Calculated properties

1. CaNiGa2 (Cmcm), (110) surface, 11.2 Å film: r2SCAN+SOC E_vac − E_F 4.52 eV
2. PdNi4 (I4/mmm), (110) surface, 9.0 Å film: r2SCAN meta-GGA E_vac − E_F 4.86 eV